Calculated properties

Formula; Space group; System; Theory; Remark; Result
interstitial iron near the Si(001)/SiO2 interface (model 2); -; 1.5 Å into Si, measured from interface 1, 4 O bonds (q = +2), 6 Si bonds (q = -2); TASK; "one site in one model; includes a wider rearrangement of the stack; the defect moves or rebonds away from this site; a charge may be bound only by the small cell; its depth differs with its charge"; disproportionation energy U_eff for 2 D^q → D^(q+1) + D^(q−1), q = +1 0.03 eV
SiO2 on Si0.75Ge0.25(001) strained to Si; -; Si dangling bond (backed by two Si and one Ge, a model of the Pb1 centre) with B in place of the Si near the interface, 1.0 Å into the Si0.75Ge0.25 from interface 1; HSE; "one site in one model; this method missed its lab check"; a_iso (11B, atom with the most spin, q = -1) 59.6 MHz
a-InGaZnO (In:Ga:Zn = 1:4:1); -; O atom (bonded to 1 In and 2 Ga at 1.86 to 2.11 Å), defect-free, melt-quenched sample 6; r²SCAN; "such values missed their lab check; a learned potential made the glass"; "C_Q (e²qQ/h) of ¹⁷O 5.78 MHz; electric field gradient asymmetry parameter 0.13"
CoSi; P213; free-standing 1.75 nm thick (100) film, 32 atomic layers, both faces Co/Si-terminated and cut 0.87 Å above the next Co/Si layer, with 5.2 H atoms/nm² adsorbed in an ordered layer on the top face, 300 K, current along the more conductive in-plane <100> axis; RPBE on rescaled r2SCAN geometries; "not checked against measurements; functionals differ widely on its moments"; "Sharvin conductance per unit width 4.39 G₀/nm; ballistic conductance normalised to cross-sectional area 0.191 ×10¹⁵ S/m²; ballistic conductance per unit area relative to bulk 2.53; fraction of bulk conductivity at the same constant scattering time 2.14; majority-spin fraction of the ballistic conductance 57 %; ballistic conductance normalized to the clean-film value in the same crystallographic direction 0.867"